DFT results

formula & system & theory & remark & shift in adsorption energy vs. the clean surface (positive if weaker) [eV] \\
\hline
CH$_2$ adsorbate on Rh(111) predosed with 1.3 hfac per square nanometre & 1.57 nm² cell, hfac: hexafluoroacetylacetonate & RPBE//rev-vdW-DF2 & the same calculation in rev-vdW-DF2 missed its lab check on clean surfaces; the clean surface's cell may differ in width & 0.03 \\